At the r²SCAN level, one excess Cr atom in hydrogenated a-SiN at 20 at.% H (charge +1, Fermi level at mid-gap, mean over cells' lowest sites) (remark: not checked against measurements; the glass is a bond-switching model; the guest binds to a flaw of the glass in some cells) shows a solution energy with bulk chromium as the reference state of 1.36 eV and a solution energy relative to a free chromium atom of -2.13 eV.

According to RPBE on rescaled r2SCAN geometries, one F atom captured by the N monovacancy in Ti$_2$AlN (P6$_3$/mmc, #194) (F next to 6 Ti, including the vacancy's formation, F taken from HF with release of H2, removed N referred to the pure element) (remark: not checked against measurements) has a heat of solution without zero-point correction of 3.91 eV and an energy of solution corrected for zero-point vibrations using r2SCAN frequencies of 3.86 eV.

According to RPBE on r2SCAN geometries, interstitial In in amorphous Ru$_{50}$Ti$_{50}$ (relaxed from the largest voids, mean over sites) (remark: not checked against measurements; a learned potential made the glass) has a solution energy with bulk indium as the reference state of 0.36 eV.

At the PBEsol on rescaled r2SCAN geometries level, one Br atom captured by the W monovacancy in tungsten mononitride (Pm$\bar{3}$m, #221) (Br next to 3 W and 7 N, host N displaced off the lattice sites, including the vacancy's formation, Br taken from HBr with release of H2, removed W referred to the pure element) (remark: not checked against measurements) shows a heat of solution without zero-point correction of 5.45 eV and an energy of solution corrected for zero-point vibrations using r2SCAN frequencies of 5.46 eV.

According to RPBE on r2SCAN geometries, substitutional indium on the carbon site ($\mathrm{In_{C}}$) in tungsten carbide (P$\bar{6}$m2, #187) (remark: not checked against measurements) has an In impurity formation energy, referenced to bulk In and diamond of 10.83 eV.

According to r2SCAN+rVV10 on r2SCAN geometries, interstitial Ru in amorphous Y$_2$Si$_2$O$_7$ (charge +3, Fermi level at mid-gap, mean over cells' lowest sites) (remark: not checked against measurements; a learned potential made the glass) has a solution energy relative to a free ruthenium atom of -2.93 eV.

At the PBEsol on r2SCAN geometries level, interstitial Pt in amorphous Ta$_{50}$N$_{32}$O$_{18}$ (relaxed from the largest voids, mean over sites) (remark: not checked against measurements; a learned potential made the glass; the glass settled further at some sites) shows a solution energy with bulk platinum as the reference state of 0.18 eV.

According to RPBE on rescaled r2SCAN geometries, O at a vacancy trap on the V sublattice of vanadium monocarbide (Fm$\bar{3}$m, #225) (O next to 5 V, host C displaced off the lattice sites, including the vacancy's formation, O taken from H2O with release of H2, removed V referred to the pure element) (remark: not checked against measurements; run without spin, though r2SCAN would give the crystal moments) has a heat of solution without zero-point correction of 3.39 eV and an energy of solution corrected for zero-point vibrations using r2SCAN frequencies of 3.17 eV.

According to r2SCAN+rVV10 on rescaled r2SCAN geometries, one O atom captured by the C monovacancy in niobium monocarbide (Fm$\bar{3}$m, #225) (O next to 6 Nb, including the vacancy's formation, O taken from H2O with release of H2, removed C referred to the pure element) (remark: not checked against measurements; the defect's cell may have distorted, which slightly raises its energy) has a heat of solution without zero-point correction of -0.62 eV and an energy of solution corrected for zero-point vibrations using r2SCAN frequencies of -0.87 eV.

According to RPBE on r2SCAN geometries, substitutional palladium on the nitrogen site ($\mathrm{Pd_{N}}$) in tantalum mononitride (P$\bar{6}$m2, #187) (remark: not checked against measurements) has a solution energy of Pd relative to bulk Pd and N$_2$ of 9.14 eV.

According to r2SCAN+rVV10 on rescaled r2SCAN geometries, a chlorine interstitial ($\mathrm{Cl_{i}}$) in palladium silicide (P$\bar{6}$2m, #189) (most stable site, Cl next to 9 Pd and 2 Si, host Si displaced off the lattice sites, Cl taken from Cl2 gas) (remark: not checked against measurements) has a heat of solution without zero-point correction of 2.09 eV and an energy of solution corrected for zero-point vibrations using r2SCAN frequencies of 2.11 eV.

According to r2SCAN on rescaled RPBE geometries, a fluorine interstitial ($\mathrm{F_{i}}$) in cobalt (P6$_3$/mmc, #194) (ferromagnetic, most stable site, F taken from HF with release of H2) (remark: not checked against measurements; this functional tends to overestimate metals' moments) has a heat of solution without zero-point correction of 3.79 eV and a dissolution energy with RPBE zero-point correction of 3.76 eV.

According to r²SCAN, a niobium interstitial ($\mathrm{Nb_{i}}$) in Ta$_4$N$_3$ (I4/mmm, #139) (vacancy-ordered rock-salt structure) (remark: not checked against measurements; the ideal crystal is unstable in this method) has an E$_{sol}$(Nb) vs. bulk Nb of 8.93 eV.

According to DD-PBE0 on r2SCAN geometries, an extra Co atom in amorphous sp²-bonded BN (charge +1, Fermi level at mid-gap, mean over cells' lowest sites) (remark: not checked against measurements; the glass is a bond-switching model; the glass settled further in some cells; charge or spin leaves the guest in some cells) has a solution energy relative to a free cobalt atom of -2.54 eV.

At the r²SCAN level, substitutional yttrium on the titanium site ($\mathrm{Y_{Ti}}$) in titanium silicocarbide (P6$_3$/mmc, #194) (the lowest of the inequivalent sites) (remark: not checked against measurements) shows a heat of solution of yttrium (references: bulk Y and bulk Ti) of 1.65 eV.

At the HSE06 on r2SCAN geometries level, an extra W atom in amorphous HfO2 (charge +6, Fermi level at mid-gap, mean over cells' lowest sites) (remark: not checked against measurements; a learned potential made the glass) shows a solution energy relative to a free tungsten atom of -6.77 eV.